[r²SCAN+rVV10] a free-standing (110) film of 7 cation layers cut from tetragonal (P42/nmc) ZrO2, indexed on a 3.6 × 3.6 × 5.2 Å cell, bare (remark: not checked against measurements): E_rel of the parent crystal (reference: bulk monoclinic P21/c) = 60.9 meV per cation
[one-shot HSE06 on r²SCAN+rVV10 orbitals and geometries] free-standing (011) slab of polar orthorhombic (Pca21) Hf₀.₅Zr₀.₅O₂ with 8 cation layers, c-axis polarization, alternating hafnium and zirconium planes, HCl uptake of 3 per 37 Å² per side (remark: not checked against measurements): E_rel of the parent crystal (reference: bulk monoclinic P21/c) = 66.1 meV per cation
[PBEsol on r²SCAN+rVV10 geometries] free-standing (011) slab of polar orthorhombic (Pca21) HfO₂ with 8 cation layers, polar axis [001], H₂O-covered surfaces (2 H₂O/37 Å² each) (remark: not checked against measurements): E_rel of the parent crystal (reference: bulk monoclinic P21/c) = 60.0 meV per cation